1. Ca-doped polar orthorhombic Hf0.5Zr0.5O2 (Pca2₁) with Ca on 3.12% of cation sites and charge-compensating vacancies on 1.56% of O sites, (111) film, -2% biaxial strain, one Zr16Hf15CaO63 SQS: r2SCAN (remark: not checked against measurements) ⟨ε^S⟩, static relative permittivity 22.9, clamped out-of-plane dielectric constant of the film (static) 24.6, ε_∞ (mean) 4.82, ε_aa(0) at fixed strain, a being the long axis 19.5, static dielectric tensor component ε_22 at constant strain 23.7, static dielectric constant along the polar c axis at fixed strain 25.4
2. aqueous cleavage of the Si-O bond of Si(OH)2-O in the ring Si(OH)2O(SiH2O) (a cluster model of strained SiO2) by water, associative mechanism in pure water, 3 extra explicit H2O, alternative to the lowest-energy path found: ωB97M-V/SMD//B3LYP-D4 (remark: this method missed its lab check) effective activation Gibbs energy at 25 °C (maximum rise above the lowest preceding minimum, reactants included) 32.9 kJ mol⁻¹
3. EI fragmentation ScCl3(PH3) + e⁻ → [PH3]⁺ + ScCl3 + 2e⁻ (gas phase): B2GP-PLYP-D3(BJ)//ωB97X-D3(BJ) (remark: not checked against measurements) 0 K thermochemical limit for the reaction 10.72 eV
4. amorphous SiO2 surface bearing 4.1 OH groups per nm², reaction [C2H3O2]* + Hf(OiPr)4 → OiPr* + [C2H3O2]Hf(OiPr)3 (Hf(OiPr)4 = tetraisopropoxohafnium) at a full inhibitor layer of acetic acid (bound by AcOH + OH* → C2H3O2* + H2O; 3.4 per nm²), less one molecule per cell,, 1.45 nm² supercell: rev-vdW-DF2//r²SCAN+rVV10 (remark: not checked against measurements; one patch of a glass that a learned potential made; the slab has a lower form) reaction energy before product desorption, relative to the separated reactants -1.45 eV, reaction energy from the separated reactants to the separated products -0.31 eV
5. D022 titanium trialuminide (I4/mmm), Strukturbericht D0_22: RPBE (remark: not checked against measurements) Sharvin conductance per unit area through the (001) plane 0.487 ×10¹⁵ S/m², Sharvin conductance per unit area through the (100) plane 0.537 ×10¹⁵ S/m², Sharvin conductance per unit area through the (110) plane 0.479 ×10¹⁵ S/m², Sharvin conductance per unit area through the (101) plane 0.532 ×10¹⁵ S/m², Sharvin conductance per unit area through the (111) plane 0.490 ×10¹⁵ S/m², orientation-averaged ballistic conductance per unit area 0.511 ×10¹⁵ S/m²
6. (111) surface of silicon with one H atop every top-layer Si atom, etch step (*Si)SiH2F → *SiH + SiHF(g) (SiHF leaving), 1.15 nm² surface cell: r²SCAN+rVV10 (remark: this method missed its lab check on barriers; the products lie above the transition state; the saddle covers only part of the step; the saddle may be that of another motion) reaction barrier 2.05 eV, overall energy barrier, desorption included (largest energy rise from any state to any later state) 2.55 eV
7. F-terminated bixbyite Y2O3(111) (3.1 F nm⁻²), reaction Y* + 3 F* + 2 Hhfac(g) → Y vacancy + YF(hfac)2(g) + 2 HF(g) at a top Y atom (originally bonded to 3 O and 3 F), 1.94 nm² surface cell: r²SCAN+rVV10 (remark: this method missed its lab check on which materials etch) overall reaction energy per atom removed 7.35 eV
8. the gas-phase ligand exchange HfI4 + SiH3N(CH3)2 → Hf(N(CH3)2)I3 + SiH3I: ωB97M-V//ωB97X-D3(BJ) (remark: not checked against measurements) Δ_rH(298 K) 10.6 kJ mol⁻¹, ΔG_r at 1 bar and 100 °C 7.3 kJ mol⁻¹, ΔG_r at 1 bar and 200 °C 6.3 kJ mol⁻¹, ΔG_r at 1 bar and 300 °C 5.3 kJ mol⁻¹, ΔG_r at 1 bar and 400 °C 4.3 kJ mol⁻¹
9. a-ZrO2-coated a-Al2O3, Al atom (bonded to 1 H at 1.61 Å and 4 O at 1.79 to 1.96 Å; bonded to the added H; 1.1 Å into the amorphous Al2O3 from the interface) at interstitial H (charge -1; 2.0 Å into the amorphous Al2O3 from the interface) in a stack: r²SCAN ΔSCF on HSE06 geometries (remark: atoms' shifts narrowly missed their lab check; one small model of the interface; includes a wider rearrangement of the stack; the frozen core made Al's shifts 12% off in test molecules) Al 2p binding energy shift relative to the average inside the defect-free amorphous Al2O3 -0.73 eV
10. splitting of SiH3N(CH3)2* into N(CH3)2* and SiH3* on the NiSi2(111) surface with silicon as the outermost layer: harmonic transition-state theory on RPBE//rev-vdW-DF2 (remark: only an estimate, as no saddle converged) log10 of the reverse rate constant in s⁻¹ at 300 °C, per site at unit coverages 1.5, log10 γ at 300 °C, γ = reaction probability per gas-surface collision -10.4
11. monoclinic hafnium oxide, Sn-on-Hf substitution neighboring an O-site vacancy, charge +1, spin 1/2, on the O site with 3 Hf at a mean 2.08 Å, about C1 symmetry, nucleus: O with 3 Hf at 2.06 to 2.09 Å, 3.54 Å from the atom with the most spin: PBEsol on HSE06 geometries (remark: this charge is never the stable one; the sign means little, as η is near 1) quadrupolar coupling constant χ of oxygen-17 0.89 MHz
12. reaction of the OH⁻ anion with SiF3–OSi(OSiH3)3 (model compound for SiO2) that cleaves the Si–O linkage in water, 3 extra explicit H2O, [etchant] = 1 M, associative pathway: ωB97M-V/C-PCM//B3LYP-D4 (remark: this method missed its lab check) free energy of the pre-reaction complex with respect to the isolated reactants at 25 °C 39.7 kJ mol⁻¹, free energy of intermediate 1 (adduct) at 25 °C with respect to the separated reactants -90.7 kJ mol⁻¹, G_rel(TS2) at 25 °C (Si–O bond making, isolated reactants = 0) -58.0 kJ mol⁻¹, Gibbs energy ΔG of the 2nd intermediate (addition complex) relative to the infinitely separated reactants at 25 °C -64.8 kJ mol⁻¹, free energy of TS3 with respect to the isolated reactants at 25 °C for Si–O bond cleavage with 3 hydrogen transfers -15.3 kJ mol⁻¹, G(product complex) − G(separated reactants) at 25 °C -76.0 kJ mol⁻¹
13. C at the asymmetric 70° grain boundary (10 -6 -4 1)/(8 -6 -2 -9) in hcp Ru, lowest arrangement found, 7.94 solute atoms per nm²: PBEsol (remark: not checked against measurements; the solute changed the boundary's structure) ΔE_seg averaged per solute atom, reference most stable site in bulk Ru (negative = bound) -1.43 eV
14. β-Si3N4 (P63/m), Be on Si's site, charge -2, no free-carrier scattering, 1e20 defects/cm³, averaged over directions: HSE06 (partly with r²SCAN force constants) + T-matrix and Boltzmann transport (remark: the same calculation in r2SCAN missed its lab check on dopants that give free carriers; the defect's scattering is probably a little low; the change in the bonds probably reaches beyond the atoms calculated; this method makes the pure crystal's conductivity far too high) lattice thermal conductivity κ_L at 200 K 264 W/m·K, lattice thermal conductivity κ_L at 400 K 114 W/m·K, lattice thermal conductivity κ_L at 600 K 71.7 W/m·K
15. a-InGaZnO4, O atom (bonded to 2 Ga and 1 Zn; 3.91 Å from the defect) at an O vacancy holding two H (charge +2; as one H on metal and a hydroxyl; the missing O was bonded to 2 In and 1 Ga; nearest metals Ga at 1.8 Å, In at 2.1 Å, In at 3.0 Å, Ga at 3.7 Å and Ga at 3.7 Å): HSE06 on r²SCAN geometries (remark: such values missed their lab check; a learned potential made the glass) ¹⁷O quadrupole coupling constant (C_Q) 5.63 MHz
16. one additional O atom incorporated in an amorphous Ta50Si20N30 matrix, single supercell, lowest-energy position, d(Ta) = 1.98, 2.08, 2.18, 2.33 Å: r2SCAN (remark: a learned potential made the glass) QTAIM charge on O -1.30 e, estimated partial volume per O atom 2.1 Å^3, maximum host-atom displacement (Ta atom) 1.21 Å
17. cubic Cu (copper) (Fm-3m), decohesion between adjacent (211) planes, interlayer spacing 0.73 Å at the cleavage plane: r2SCAN (remark: not checked against measurements) relaxed work of separation W_sep in the 1×1 surface cell (both surfaces combined) 3.59 J/m^2, sum of the unrelaxed surface energies of the two cleavage faces (γ_1 + γ_2) 3.68 J/m^2, peak tensile stress in unrelaxed cleavage 22.4 GPa, opening displacement at peak traction 0.53 Å, unrelaxed work of separation per bond broken 0.36 eV
18. monoclinic gallium oxide, Zn-on-Ga substitution, charge state 0, total spin 1/2, Ga site with CN = 4 (avg. Ga–O 1.84 Å), point group ≈ Cs: r²SCAN on HSE06 geometries summed spin population Σρ(Ga) -0.02 electrons, summed spin population Σρ(O) 0.98 electrons, summed spin population Σρ(Zn) 0.04 electrons
19. gas-phase dissociation Fe(C4H6)(CO) → Fe(CO) + 1,3-C4H6, ligand: butadiene: r²SCAN-D4//ωB97X-D3(BJ) (remark: not checked against measurements; a ground state's spin is unsure) bond dissociation energy D_0 2.62 eV
20. reaction Mo((CH3)3CN)2(N(CH3)2)2(NH2)* → Mo((CH3)3CN)2(N(CH3)2)2(NH)* + H* on Mo/N-terminated β-Mo2N(001): harmonic transition-state theory on optB88-vdW//rev-vdW-DF2 (remark: the same calculation in rev-vdW-DF2 missed its lab check on barriers) log10 of the forward rate coefficient in s⁻¹ at 200 °C 2.2, log10 of the forward rate coefficient in s⁻¹ at 300 °C 4.3, log10 of the forward rate coefficient in s⁻¹ at 400 °C 5.8, log10 of the reverse rate constant in s⁻¹ at 300 °C, per site at unit coverages 1.8
21. breaking of the germanium–germanium bond in Ge(SiH3)2(OH)-GeH3 (a molecular model of SiGe) by the F⁻ ion in water, extra explicit H2O: 3, etchant: 1 mol/L, pathway: direct, no adduct: LC-ωPBE-D3(BJ)/SMD//B3LYP-D4 (remark: this method missed its lab check; the change with temperature is unreliable; ωB97M-V's barriers for Ge and SiGe are far above those from measured etch rates) log10 of the pseudo-first-order Eyring rate constant per bond in s⁻¹ at 80 °C and 1 mol/L etchant -10.3
22. gaseous WF4, name: tungsten tetrafluoride: ωB97M-V//ωB97X-D3(BJ) (remark: not checked against measurements; spin-contaminated) vertical detachment energy (VDE) of the anion 2.45 eV
23. cubic TiN (titanium nitride) (Fm-3m), N vacancy at the energy maximum along the 1/2[1-10] slip on (110): RPBE on r²SCAN geometries (remark: not checked against measurements) ΔE_seg (site adjacent to the fault plane, nearest position, negative = segregation favored) 0.110 eV, segregation energy at the lowest-energy site near the fault (negative = bound) 0.007 eV
24. the gas-phase dissociative electron attachment e⁻ + SiH2(OH2) → SiH2⁻ + H2O: B2GP-PLYP-D3(BJ)//ωB97X-D3(BJ) (remark: not checked against measurements) 0 K thermochemical limit for the reaction -0.47 eV